According to mBJ, orthorhombic tantala (No. 55) has a mean electron mass of 0.82 m_e.